Within harmonic transition-state theory on RPBE//rev-vdW-DF2, the reaction SiH3N(C(CH3)(NCH3))(CH3)* → Me-amd* + SiH3* on Co/Si-terminated CoSi2(110) (Me-amd: N,N'-dimethylacetamidinate) (remark: it probably has a faster way to split; DFT didn't follow the whole path; the reactant is unbound in this method, so this means little) is found to have a base-10 logarithm of the forward reaction rate constant in s⁻¹ at 200 °C of 11.4, a base-10 logarithm of the forward reaction rate constant in s⁻¹ at 300 °C of 11.6 and a base-10 logarithm of the forward reaction rate constant in s⁻¹ at 400 °C of 11.7.